DFT results

We ran r2SCAN+U on NiGe(OH)<sub>6</sub> (space group R-3, rhombohedral) and found that its volumetric mass density is 3.76 g/cm^3 and its signed distance to the hull of all other phases (positive above) is -13 meV atom⁻¹.

When KSrCaNF<sub>2</sub> (space group P3m1, trigonal) is calculated with r²SCAN, the volumetric mass density is 3.45 g/cm^3, the signed distance to the hull of all other phases (positive above) is 22 meV atom⁻¹ and the atomization energy per atom is 4.28 eV per atom.

When Na<sub>2</sub>SrGeS<sub>4</sub> (space group I-42m, tetragonal) is calculated with r²SCAN, the volumetric mass density is 2.89 g/cm^3, the signed distance to the hull of all other phases (positive above) is 42 meV atom⁻¹ and the atomization energy per atom is 3.80 eV per atom. When Na2SrGeS4 (trigonal, R3c) is measured, the density is 2.998 g/cm³ (calculated from lattice parameters).

We ran r²SCAN on PtTcP<sub>8</sub>F<sub>24</sub> (space group P-43m, cubic) and found that its volumetric mass density is 2.86 g/cm^3, its signed distance to the hull of all other phases (positive above) is 78 meV atom⁻¹ and its atomization energy per atom is 4.14 eV per atom.

When CsPa<sub>3</sub>O<sub>2</sub>N<sub>4</sub> (space group C2/m, monoclinic) is calculated with r2SCAN+rVV10, the volumetric mass density is 8.52 g/cm^3 and the atomization energy per atom is 6.98 eV per atom.

We ran r²SCAN on RhCu<sub>9</sub>Al<sub>8</sub> intermetallic (space group R-3m, rhombohedral) and found that its volumetric mass density is 6.03 g/cm^3, its signed distance to the hull of all other phases (positive above) is 46 meV atom⁻¹, its atomization energy per atom is 4.15 eV per atom and its N(E<sub>F</sub>) is 0.27 per eV per atom.

When SbO(PO<sub>4</sub>) (space group C2/c, monoclinic) is calculated with r2SCAN+rVV10, the volumetric mass density is 4.49 g/cm^3, the signed distance to the hull of all other phases (positive above) is -104 meV atom⁻¹ and the atomization energy per atom is 4.90 eV per atom.

We ran r²SCAN on CuInSi<sub>4</sub>P<sub>4</sub> (space group P1, triclinic) and found that its volumetric mass density is 3.51 g/cm^3, its signed distance to the hull of all other phases (positive above) is 28 meV atom⁻¹ and its atomization energy per atom is 4.07 eV per atom.

We ran r²SCAN on LaNiCu intermetallic (space group Pnma, orthorhombic) and found that its volumetric mass density is 7.77 g/cm^3, its signed distance to the hull of all other phases (positive above) is 34 meV atom⁻¹, its atomization energy per atom is 4.36 eV per atom and its N(E<sub>F</sub>) is 0.55 per eV per atom.

We ran r²SCAN on KBTeO<sub>5</sub> (space group Pna2<sub>1</sub>, orthorhombic) and found that its volumetric mass density is 4.41 g/cm^3, its signed distance to the hull of all other phases (positive above) is -19 meV atom⁻¹ and its atomization energy per atom is 4.72 eV per atom.

We ran r2SCAN+rVV10 on PdSiB<sub>2</sub>O<sub>6</sub> (space group I-42d, tetragonal) and found that its volumetric mass density is 3.92 g/cm^3, its signed distance to the hull of all other phases (positive above) is 72 meV atom⁻¹ and its atomization energy per atom is 6.16 eV per atom.

When the calcium mercury cadmium oxide Ca<sub>2</sub>Hg<sub>3</sub>CdO<sub>6</sub> (space group P-3m1, trigonal) is calculated with r²SCAN, the volumetric mass density is 7.26 g/cm^3, the signed distance to the hull of all other phases (positive above) is 1 meV atom⁻¹ and the atomization energy per atom is 3.54 eV per atom.

When Co2Ni5Ga4Sb4 (space group C2/m) is calculated with r2SCAN+rVV10, the volumetric mass density is 8.45 g/cm^3, the signed distance to the hull of all other phases (positive above) is 79 meV atom⁻¹, the atomization energy per atom is 4.08 eV per atom and the N(E<sub>F</sub>) is 0.39 per eV per atom.

When Ti<sub>3</sub>NbTc<sub>4</sub> intermetallic (space group I4/mmm, tetragonal) is calculated with r²SCAN, the volumetric mass density is 8.64 g/cm^3, the signed distance to the hull of all other phases (positive above) is -4 meV atom⁻¹, the atomization energy per atom is 6.22 eV per atom and the N(E<sub>F</sub>) is 0.72 per eV per atom.

We ran r2SCAN+rVV10 on KSc28As24Te8 (space group P-3m1) and found that its volumetric mass density is 4.74 g/cm^3, its signed distance to the hull of all other phases (positive above) is 38 meV atom⁻¹, its atomization energy per atom is 4.99 eV per atom and its N(E<sub>F</sub>) is 0.19 per eV per atom.

When Rh4Ge3Bi (space group R3) is calculated with r2SCAN+rVV10, the volumetric mass density is 10.80 g/cm^3, the signed distance to the hull of all other phases (positive above) is 184 meV atom⁻¹, the atomization energy per atom is 5.06 eV per atom and the N(E<sub>F</sub>) is 0.39 per eV per atom.

We ran r2SCAN+rVV10 on Na<sub>15</sub>SrO(CN<sub>2</sub>)<sub>7</sub>(OH) (space group Cm, monoclinic) and found that its volumetric mass density is 2.44 g/cm^3, its signed distance to the hull of all other phases (positive above) is 32 meV atom⁻¹ and its atomization energy per atom is 4.46 eV per atom.

When the scandium molybdenum technetium oxide Sc<sub>17</sub>Mo<sub>3</sub>TcO<sub>36</sub> (space group P1, triclinic) is calculated with r²SCAN, the volumetric mass density is 4.46 g/cm^3, the signed distance to the hull of all other phases (positive above) is 24 meV atom⁻¹ and the atomization energy per atom is 6.78 eV per atom.

When Ag<sub>2</sub>In<sub>2</sub>Te<sub>3</sub>S (space group C2, monoclinic) is calculated with r2SCAN+rVV10, the volumetric mass density is 5.79 g/cm^3, the signed distance to the hull of all other phases (positive above) is 22 meV atom⁻¹ and the atomization energy per atom is 3.15 eV per atom.

We ran r2SCAN+D4 on Bi<sub>2</sub>TeF<sub>4</sub> (space group Cm, monoclinic) and found that its volumetric mass density is 7.71 g/cm^3.

We ran r²SCAN on the rhodium vanadium sulfide RhV<sub>3</sub>S<sub>4</sub> (space group C2/m, monoclinic) and found that its volumetric mass density is 5.15 g/cm^3, its signed distance to the hull of all other phases (positive above) is 125 meV atom⁻¹ and its atomization energy per atom is 4.93 eV per atom.

When Ho6MgBi2 (space group P-62m) is calculated with r²SCAN, the volumetric mass density is 9.08 g/cm^3.

We ran r2SCAN+rVV10 on the cesium gold fluoride Cs<sub>2</sub>AuF (space group Pnma, orthorhombic) and found that its volumetric mass density is 5.85 g/cm^3, its signed distance to the hull of all other phases (positive above) is 62 meV atom⁻¹ and its atomization energy per atom is 3.12 eV per atom.

When the calcium indium sulfide CaIn<sub>2</sub>S<sub>4</sub> (space group Pnma, orthorhombic) is calculated with r2SCAN+rVV10, the volumetric mass density is 3.83 g/cm^3, the signed distance to the hull of all other phases (positive above) is 2 meV atom⁻¹ and the atomization energy per atom is 4.08 eV per atom. As measured, CaIn2S4 (spinel, Fd-3m) has a density of 4.1 g/cm³.

We ran r²SCAN on YMg<sub>4</sub>Cu intermetallic (space group Cmmm, orthorhombic) and found that its volumetric mass density is 3.15 g/cm^3, its signed distance to the hull of all other phases (positive above) is -3 meV atom⁻¹, its atomization energy per atom is 2.61 eV per atom and its N(E<sub>F</sub>) is 0.49 per eV per atom.

When BSe (space group P-3m1, trigonal) is calculated with vdW-DF-cx, the volumetric mass density is 4.56 g/cm^3 and the signed distance to the hull of all other phases (positive above) is 16 meV atom⁻¹.

When Ba2SrLa5Ga12 (space group Pmm2) is calculated with r2SCAN+rVV10, the volumetric mass density is 5.84 g/cm^3, the signed distance to the hull of all other phases (positive above) is 47 meV atom⁻¹, the atomization energy per atom is 3.87 eV per atom and the N(E<sub>F</sub>) is 0.64 per eV per atom.

When ScSiSe (space group P4/nmm) is calculated with r2SCAN+rVV10, the volumetric mass density is 4.52 g/cm^3, the signed distance to the hull of all other phases (positive above) is 142 meV atom⁻¹, the atomization energy per atom is 5.07 eV per atom and the N(E<sub>F</sub>) is 0.36 per eV per atom.

When Ca3Pb3Bi6Te16 (space group C2/m) is calculated with r2SCAN+rVV10, the volumetric mass density is 6.91 g/cm^3, the signed distance to the hull of all other phases (positive above) is 60 meV atom⁻¹ and the atomization energy per atom is 3.15 eV per atom.

When Li<sub>2</sub>BeSiSe<sub>4</sub> (space group I-4, tetragonal) is calculated with r²SCAN, the volumetric mass density is 3.62 g/cm^3, the signed distance to the hull of all other phases (positive above) is -6 meV atom⁻¹ and the atomization energy per atom is 3.72 eV per atom.

When the magnesium indium technetium oxide MgIn<sub>14</sub>TcO<sub>24</sub> (space group P-1, triclinic) is calculated with r²SCAN, the volumetric mass density is 6.82 g/cm^3, the signed distance to the hull of all other phases (positive above) is 14 meV atom⁻¹ and the atomization energy per atom is 4.62 eV per atom.

We ran r2SCAN+rVV10 on CsAgHg<sub>2</sub>Si<sub>2</sub>Te<sub>6</sub> (space group P-1, triclinic) and found that its volumetric mass density is 5.69 g/cm^3 and its atomization energy per atom is 2.82 eV per atom.